DFT results

Within r²SCAN+rVV10, monoclinic (P21/c) ZrO2 with La on 6.25% of the cation sites and compensating vacancies on 1.56% of the O sites (clamped to the polar phase's (001) plane at -3% biaxial strain, in its own lowest orientation, one quasi-random Zr30La2O63 cell) (remark: not checked against measurements) is found to have an energy relative to the polar Pca21 film of -0.2 meV per formula unit.
Within r²SCAN+rVV10, P42/nmc Hf₀.₅Zr₀.₅O₂ containing 1.56% uncompensated V_O per O site (lattice-matched to the polar phase's (001) plane under 0% biaxial strain, own minimum-energy orientation, cation disorder from a single Hf₁₆Zr₁₆O₆₃ SQS) (remark: this method missed its lab check) is found to have an energy relative to the polar Pca21 film of 56.6 meV per formula unit.